With PBEsol, we obtain for CdF4Rb2 [I4/mmm, no. 139] a mean electron effective mass of 0.51 electron masses.